First-principles data

When the reaction [C5H7O2]* + MoF6 → F* + [C5H7O2]MoF5* at a full inhibitor layer of acetylacetone (enol) (bound by Hacac → C5H7O2* + H*; 0.7 per nm²) on OH-terminated amorphous SiO2 (4.1 OH nm⁻²) (1.45 nm² periodic slab model) is calculated with r²SCAN+rVV10 (remark: an unconfirmed saddle; one patch of a glass that a learned potential made; the slab has a lower form), the reacting Mo-O distance at the transition state is 2.02 Å, the reacting F-Si distance at the transition state is 1.76 Å, the reacting Mo-F distance at the transition state is 2.30 Å and the reacting O-Si distance at the transition state is 2.36 Å. When Al_In + H near the interface of amorphous Al2O3 on amorphous In3GaZn2O8 (2.3 Å into the a-In3GaZn2O8 from interface 1) is calculated with HISS (remark: one site in one model; not checked against measurements), the passivation reaction energy (negative if exothermic) exchanging atoms with H2 molecules (Fermi level at mid-gap of amorphous In3GaZn2O8) is -2.81 eV. We ran ωB97M-V//ωB97X-D3(BJ) on gaseous BeBr (name: beryllium monobromide) (remark: not checked against measurements) and found that its vertical ionization energy is 8.45 eV, its adiabatic ionization energy is 8.36 eV, its vertical electron affinity is 1.20 eV, its adiabatic electron affinity is 1.33 eV and its anion vertical detachment energy is 1.54 eV. We ran r²SCAN-D4//ωB97X-D3(BJ) on the gas-phase ion-pair formation e⁻ + RuCl2(NH2) → RuCl2⁻ + NH2⁺ + e⁻ (remark: not checked against measurements) and found that its thermochemical threshold energy at 0 K is 10.89 eV. We ran PBEsol on rescaled r²SCAN cells on amorphous ZrB2 (without spin) (remark: not checked against measurements; a learned potential made the glass) and found that its density is 5.70 g/cm³. We ran r²SCAN+rVV10 on initially bare anatase TiO2(101), after adsorbing 3.4 HBr per nm² (1.16 nm² cell) and found that its highest occupied level of the slab's upper half (relative to vacuum) is -7.48 eV and its lowest unoccupied level of the slab's upper half (relative to vacuum) is -5.72 eV. We ran ωB97M-V//ωB97X-D3(BJ) on gaseous CF2CFCF2CF2 (remark: not checked against measurements) and found that its adiabatic electron affinity is 2.01 eV. We ran hybrid DFT (HSE06) on a C-for-O substitution (C_O) in alpha-alumina in #167 (charge +3, spin 1/2, about C1 symmetry, nucleus: Al with 5 O at 1.85 to 1.97 Å and 1 C at 2.18 Å, 2.18 Å from the atom with the most spin) (remark: the isotropic part lacks core polarization) and found that its principal ²⁷Al hyperfine value (smallest in size) is 6.74 MHz, its principal ²⁷Al hyperfine value (middle in size) is 7.20 MHz and its principal ²⁷Al hyperfine value (largest in size) is 25.1 MHz. We ran harmonic transition-state theory on RPBE//rev-vdW-DF2 on the reaction cyclo[CCCH2CH2CCCH2CH]* → CCH2CH2CCCH2CHC* on Ru(0001) and found that its log10 of the forward rate constant in s⁻¹ (200 °C) is 8.7, its log10 of the forward rate constant in s⁻¹ (300 °C) is 9.4, its log10 of the forward rate constant in s⁻¹ (400 °C) is 9.9 and its log10 of the backward rate constant in s⁻¹ (300 °C) is -0.4. When TiSi2 (Strukturbericht C54), (113) twin boundary, P on Ti site (one solute per 0.72 nm² of boundary, lattice parameters ordered a < b < c) is calculated with RPBE (remark: not checked against measurements; the fracture surfaces are metastable), the Rice-Wang change in the work of separation per solute atom (negative if embrittling) (solute left where the cleavage finds it) is -0.97 eV. We ran RPBE on r²SCAN geometries on Co diffusion by exchange with a vacancy in hexagonal tungsten carbide in #187 (substituting for C, as a complex with a vacant C site) (remark: not checked against measurements; activation energies built on it missed their lab check) and found that its migration barrier (within the (001) plane) is 3.10 eV, its upper bound on the migration barrier (in all three dimensions) is 4.52 eV and its top of the highest hop in which the guest moves (above the lowest guest-vacancy pair) is 3.10 eV. When polar orthorhombic (Pca21) ZrO2 with Ti on 12.5% of the cation sites ((111) film at -2% biaxial strain, one quasi-random Zr28Ti4O64 cell, single domain, axis 1 the long one and 3 along the polarization as counted from fluorite) is calculated with r²SCAN+rVV10 (remark: not checked against measurements), the elastic constant C11 is 394 GPa, the elastic constant C22 is 387 GPa, the elastic constant C33 is 361 GPa, the elastic constant C23 is 122 GPa, the elastic constant C13 is 111 GPa and the elastic constant C12 is 158 GPa. When the gas-phase dissociative ionization e⁻ + Si(NMe2)2(OMe) → Si(NMe2)(OMe) + NMe2⁺ + 2 e⁻ is calculated with ωB97M-V//ωB97X-D3(BJ) (remark: not checked against measurements; a ground state's spin is unsure; the ion is taken intact, though it has a lower isomer), the thermochemical threshold energy at 0 K is 10.55 eV. We ran RPBE//rev-vdW-DF2 on COH adsorbed on Ni(111) (remark: the same calculation in rev-vdW-DF2 missed its lab check) and found that its formation energy (against CH4(g), H2O(g) and H2(g)) is 1.86 eV. We ran r²SCAN on HSE06 geometries on the vacancy–C complex (v_N–C_Si) in β-silicon nitride (charge -2, spin 1/2, on the N site with 3 Si at a mean 1.74 Å, about C1 symmetry, nucleus: Si with 3 N at 1.80 to 2.03 Å and 1 C at 1.97 Å, 1.97 Å from the atom with the most spin) (remark: the isotropic part lacks core polarization) and found that its isotropic ²⁹Si hyperfine coupling a is -32.0 MHz and its axial ²⁹Si hyperfine coupling b (A∥ = a + 2b) is 2.28 MHz. We ran r²SCAN+rVV10 on the reaction [CHO2]* + Mo(CO)6 → [CHO2]Mo(CO)5* + CO at a full inhibitor layer of HCOOH (bound by HCOOH → CHO2* + ½ H2; 7.2 per nm²) on bare Mo(110) surface (1.54 nm² periodic slab model) (remark: not checked against measurements) and found that its transition-state energy (relative to the separated reactants) is 1.34 eV, its activation barrier (from the adsorbed state) is 1.73 eV, its reaction energy (from the separated reactants to the adsorbed products) is 0.85 eV and its reaction energy (from the separated reactants to the separated products) is 0.86 eV.